formula; space group; functional; result
telluronevskite (Bi3TeSe2); P-3m1; DFT-HSE06; "mass per unit volume 7.64 g/cc; E_compound − E_competing phases 12 meV/atom"
silver niobium oxide AgNb3O8; Ibam; DFT-r2SCAN; "energy of the self-trapped hole level above the valence band maximum 1.07 eV; STH binding energy 0.47 eV; O-site self-trapped hole (STH) level above the valence band edge 0.00 eV"
SrMnGe2O6; C2/c; r2SCAN+U+rVV10; atomic volume 12.9 Å^3/atom
Sr2CuN2; I4/mmm; DFT-r2SCAN; E_form -0.57 eV atom⁻¹